Simulation summary

CaIrSn5 (P4/mmm, No. 123), iridium-193 Mössbauer spectra
functional: r2SCAN meta-GGA
quadrupole splitting ΔEQ of Ir: 1.30 mm/s
electric field gradient Vzz at Ir: 8.43 ×10²¹ V/m²
ηQ(Ir): 0.00

Na4HgP2 (R-3m, No. 166)
functional: r²SCAN+rVV10
electric field gradient Vzz at Hg: -78.7 ×10²¹ V/m²
ηQ(Hg): 0.00
magnitude of e²qQ/h at the Hg site: 737 MHz
highest pure quadrupole resonance frequency of mercury: 368 MHz

YPt3 on InGaAs2(001)
functional: r²SCAN with HSE06 band edges
remark: this method failed its lab check
electron injection barrier: -0.05 eV

TlUSe2F (P21/m, No. 11)
functional: r²SCAN+rVV10
calculated Eg (direct): 0.68 eV

Ba3Ca2Si2N6 (C2/c, No. 15)
functional: r²SCAN with spin–orbit coupling
thermoelectric power of the undoped crystal at 900 K: -751 μV/K

X2-Y2SiO5 (C2/c), neutral Si vacancy, Si-rich
functional: r2SCAN meta-GGA
unrelaxed defect formation energy: 15.93 eV

SrFe(AsO4)2 (C2/m)
functional: r²SCAN with spin–orbit coupling
magnetocrystalline anisotropy coefficient: 0.034 MJ/m³
E_MCA: 0.034 meV per magnetic atom

MnIr2Ga4 (R-3m, No. 166)
functional: r2SCAN meta-GGA
electric field gradient Vzz at Ir: 3.54 ×10²¹ V/m²
ηQ(Ir): 0.00